amorphous Al2O3 with 7.2×10¹⁴ OH/cm², reaction O-H* + MoCl5 → O-MoCl4* + HCl at a full inhibitor layer of dichlorodimethylsilane (bound by SiMe2Cl2 + H* → SiC2H6Cl* + HCl; 3.6 per nm²), less one molecule per cell,, lateral cell area: 1.11 nm² by rev-vdW-DF2//r2SCAN+rVV10 (remark: not checked against measurements; one patch of a glass that a learned potential made; the slab has a lower form) -> TS energy relative to separated reactants 0.73 eV, E_a from the adsorbed state 1.29 eV, change in transition-state energy due to the inhibitor (inhibited − uninhibited, most favorable site on each) 1.74 eV, ΔE_rxn (separated reactants → adsorbed products) 0.21 eV, reaction energy from the separated reactants to the separated products -0.18 eV
reaction 2 Ru(CO)5(g) + 3/2 Si2H6(g) → Ru2Si3(s) + 10 CO(g) + 9/2 H2(g) by RPBE//rev-vdW-DF2 (remark: this method missed its lab check, putting depositions too far uphill) -> E_elec(products) − E_elec(reactants) 3.19 eV, reaction free energy at 200 °C with each gas at 1 bar -4.12 eV, reaction free energy at 300 °C with each gas at 1 bar -5.50 eV, reaction free energy at 400 °C with each gas at 1 bar -6.86 eV
gaseous FeI2(CO)2, name: dicarbonyldiiodoiron by PBE0-D3(BJ)//ωB97X-D3(BJ) (remark: not checked against measurements; a ground state's spin is unsure) -> IE_v 8.58 eV, IP_ad (cation rearranges during geometry optimization) 8.54 eV, EA_adiab 2.96 eV
W(110) (clean surface), tetrakis(tert-butoxo)hafnium adsorbed on a full inhibitor layer of pyridine (bound by pyridine → C5H4N* + ½ H2; 4.7 per nm²), 1.48 nm² slab cell, gas phase at 10 Pa by transition-state theory on optB88-vdW//r2SCAN+rVV10 (remark: not checked against measurements; with estimated vibrations) -> log10 θ_eq of the intact molecule at 250 °C, neglecting reactions -6.0